Al-doped 4H-SiC (P6₃mc, 0.781% of C sites substituted, 3.8×10²⁰ cm⁻³), periodic array of neutral dopants, site beside 4 Si (quasi-cubic), at the undoped r2SCAN lattice, site symmetry 3m, no spin-orbit coupling
functional: TASK on r2SCAN geometries
remark: not checked against measurements; another form is close in energy, and other methods may prefer it
change in VBM energy due to doping, with the host atom cores as reference: -0.043 eV
spectral weight retained by the valence band edge: 87 %
VBM weight on Al: 0.2 %
VBM spin splitting (minority − majority): 0.005 eV
CBM shift upon doping, with host-core alignment: 0.017 eV
band-unfolding weight of the CBM state: 98 %

bare Cu(111), C atom (bonded to 3 H and N; one of 2 alike) of intact adsorbed SiH3(NMe2), coverage 1.14 per nm²
functional: PBEsol ΔSCF on r2SCAN+rVV10 geometries
remark: its lab check passed, but had no case like this
C 1s core-level binding energy (CLBE, Fermi-level reference, aligned to one measured peak): 285.60 eV

monoclinic HfO2 [P21/c], La on Hf's site next to W on Hf's site, charge -1, spin 1, about C1 symmetry, nucleus: O with 2 Hf at 2.05 to 2.09 Å and 1 W at 2.08 Å, 2.08 Å from the atom with the most spin
functional: r2SCAN on HSE06 geometries
remark: in a test radical the isotropic part was over 25% off the all-electron value
isotropic ¹⁷O hyperfine constant A$_{iso}$: -2.04 MHz
¹⁷O dipolar hyperfine coupling T (A∥ = a$_{iso}$ + 2T): -2.49 MHz

GaAs:Hg (F-43m, N_Hg = 3.4×10²⁰ cm⁻³, 1.56% of Ga sites), periodic array of neutral dopants, at the undoped r2SCAN lattice, no spin-orbit coupling
functional: LAK on r2SCAN geometries
remark: not checked against measurements
ε$_v$ − ε$_F$: 0.128 eV
distance of the Fermi level below the bottom of the conduction band: 1.439 eV

InAl3P4 [P-43m], Ni on Al's site, an ordered alloy
functional: r²SCAN
N$_{unpaired}$ (q = +2): 1
N$_{unpaired}$ (q = 0): 3
N$_{unpaired}$ (q = -1): 2
N$_{unpaired}$ (q = -2): 1
Ni local moment for q = +2 (PAW sphere): 0.40 μB
Ni local moment for q = 0 (PAW sphere): 1.33 μB

aqueous oxidation of the Ge-H bond of GeH2(GeH3)-H (a cluster model of germanium) by H2O2 with F⁻, 3 further explicit waters, etchant at 1 mol/L, its parts already together, one-step oxidation
functional: ωB97M-V/SMD//B3LYP-D4
remark: this method missed its lab check
G$_{rel}$ of the reactant complex (RC) at 25 °C, with the infinitely separated reactants set to zero: 23.5 kJ mol⁻¹
product-complex free energy at 25 °C, referenced to the free reactants: -339.4 kJ mol⁻¹

TiH$_2$F$_2$ + AlH$_3$ → TiH$_3$F + AlH$_2$F (gas-phase ligand exchange)
functional: collision-limit rate theory on CCSD(T)//ωB97X-D3(BJ)
remark: not checked against measurements; no saddle was found, and the real rate may be far lower; the pair may be trapped as a complex
log10 of an upper limit on the rate constant (cm³ molecule⁻¹ s⁻¹) at 100 °C in the high-pressure limit: -15.1
log10 of an upper limit on the rate constant (cm³ molecule⁻¹ s⁻¹) at 200 °C in the high-pressure limit: -13.7
log10 of an upper limit on the rate constant (cm³ molecule⁻¹ s⁻¹) at 300 °C in the high-pressure limit: -12.8
log10 of an upper limit on the rate constant (cm³ molecule⁻¹ s⁻¹) at 400 °C in the high-pressure limit: -12.2

α-cristobalite SiO$_2$(101) with 4.9 NH$_2$ per nm², etch step (*O)3Si(OH) + H2O(g) + H2O(g) → (*O)2Si(OH)2 + *OH + H2O(g) (H2O breaking the Si-O back bond, with a second H2O as the proton's relay), 1.63 nm² cell
functional: HSE06-D3(BJ)//r2SCAN+rVV10 with a ωB97M-V cluster correction
remark: r2SCAN+rVV10 missed its lab check on barriers; a better way to the gas may need less; a lower path may exist; the surface is metastable, as it has a lower form
effective activation energy E$_a$,eff (largest rise from any state to any subsequent state, desorption included): 1.84 eV

sinoite (Si$_2$N$_2$O), complex of P incorporated on the Si sublattice and Al incorporated on the Si sublattice, charge +1, spin 1/2, about C1 symmetry, nucleus: P with 1 O at 1.52 Å and 3 N at 1.64 to 1.65 Å, part of the defect, 4.05 Å from the atom with the most spin
functional: HSE
remark: the isotropic part lacks core polarization
isotropic component of the phosphorus-31 hyperfine tensor: -1.03 MHz
dipolar ³¹P hyperfine coupling T (A∥ = A$_{iso}$ + 2T): 0.40 MHz

monoclinic-phase (P21/c) Hf$_{0.5}$Zr$_{0.5}$O$_2$ (001) capacitor with shorted O-terminated IrO$_2$(100) top and bottom electrodes, 8 cation planes thick, ordered alloy, clamped to the polar phase's lattice, twofold axis a along the polar phase's long axis, rutile IrO2 strained to fit the film, abrupt single-domain model
functional: r2SCAN+rVV10
remark: not checked against measurements
second in-plane principal strain ε$_2$ of the electrode lattice-matched to the film (tension positive): -4.7 %
upper principal value of the electrode's lattice-mismatch strain when fitted to the film (positive if stretched): -2.9 %

wurtzite AlN [P63mc], Zr on Al's site next to a vacancy of Al, charge +1, spin 3/2, about Cs symmetry, nucleus: Al with 4 N at 1.88 to 1.89 Å, 1.89 Å from the atom with the most spin, mean of 2 alike
functional: PBEsol on HSE06 geometries
remark: the ground state is unsure
²⁷Al nuclear quadrupole coupling constant (NQCC): 3.64 MHz
spin density integrated over the atom's Voronoi cell: 0.005 electrons

TiN(111)/monoclinic HfO$_2$(001)/TiN(111) capacitor, Hf atom (bonded to 6 O at 2.05 to 2.23 Å and 1 N at 2.17 Å; bonded to the added N; 2.7 Å into the monoclinic HfO2(001) from the electrode's outer plane) at interstitial N (1.4 Å outside the electrode's outer plane) in a stack
functional: PBEsol ΔSCF on r2SCAN geometries
remark: atoms' shifts narrowly missed their lab check; one small model of the interface; without the defect, a final state screened by an electron from the metal, up to 1 eV under the poorly screened one; a final state screened by an electron from the metal, up to 1 eV under the poorly screened one; the frozen core made Hf's shifts 21% too large in test molecules
Hf 4f CLS vs. the same atom with the defect absent: 0.23 eV
initial-state part of the defect-induced Hf 4f BE shift (same atom, with vs. without the defect): 0.10 eV
core-hole screening contribution to the Hf 4f shift with respect to the same atom in the absence of the defect: 0.13 eV